Simulation summary

Q: What does r2SCAN+rVV10 give for a free-standing (001) slab of monoclinic (P21/c) HfO2 with 6 cation layers ((2×1) slab cell, clean, 1 Be-for-Hf substitution and 1 V_O per 53 Å² surface unit cell, dopants in the surface cation plane) (remark: this method missed its lab check; the doped film is only metastable with the dopants in the middle)?
A: The segregation energy per Be atom from the film center, negative if favored is -2.622 eV per Be.

Q: What does one-shot HSE06 on r2SCAN+rVV10 orbitals and geometries give for a free-standing (-111) film of 6 cation layers cut from monoclinic (P21/c) Hf0.5Zr0.5O2 (Hf and Zr in alternate planes, bare, doped with 1 Be for Hf and 1 O vacancy per 44 Å² cell, dopants in the second cation layer) (remark: the same calculation in r2SCAN+rVV10 missed its lab check; includes a move of the O vacancy to the surface)?
A: The segregation energy per Be atom from the film center, negative if favored is -0.476 eV per Be.